According to r2SCAN, TiVBe4 (space group P-3m1) has a formation energy from the elements of -0.24 eV/atom.
According to PBEsol, SrLuAgTe3 (space group Cmcm) has a ρ of 7.22 g/cm^3.
At the r2SCAN+U level, FeZrF6 (space group P-1) (remark: the magnetic order is undecided) shows a maximum magnetic moment on an individual atom of 3.48 μ_B, a μ_0M of 0.38 T and a ferromagnetic stabilization energy relative to the lowest competing magnetic order of 0.0 meV per magnetic atom.
According to r2SCAN, YIr2Si2 (space group P4/nmm) has a modulus of rigidity (G) of 71 GPa and an E-modulus of 190 GPa.
At the r2SCAN level, Pd2BeSi (space group P21) shows a bulk modulus K of 179 GPa.
According to r2SCAN+U, CaV2O5 (space group Pmmn) has a maximum magnetic moment on an individual atom of 0.71 μ_B, a μ_0M of 0.00 T and a ferromagnetic stabilization energy relative to the lowest competing magnetic order of -15 meV per magnetic atom.
At the PBE level, Nb6RhSn (space group Pm-3) shows a ρ of 8.99 g/cm^3, an energy relative to the most stable decomposition products of 42 meV/atom, an E_coh of 6.54 eV/atom and an electronic DOS g(E_F) of 1.55 per eV per atom.
At the r2SCAN level, CsCl-type GdCd (space group Pm-3m) shows a volume of 26.5 Å³/atom.
According to r2SCAN, RhZnGe (space group P4/nmm) has a total magnetic moment per atom of 0.00 μB/atom.
According to r2SCAN, TiTaC2 (space group P63/mmc) has a total magnetic moment per atom of 0.00 μB/atom.
According to HSE06+D3, PdPtBr4 (space group R-3) has a volume of 26.2 Å³/atom.
According to r2SCAN+U, WO2 (space group P42/mnm) has a total magnetic moment per atom of 0.67 μB/atom.
According to r2SCAN, Li3Tl2F7 (space group R3m) has a volume of 13.7 Å³/atom.
According to r2SCAN+rVV10, K2PtC2 (space group P-3m1) has a formation energy from the elements of -0.14 eV/atom.
At the r2SCAN+rVV10 level, Na3GdCl6 (space group R-3) shows a volume of 26.2 Å³/atom.
At the r2SCAN level, RhSbP (space group P21/c) shows a total magnetic moment per atom of 0.00 μB/atom.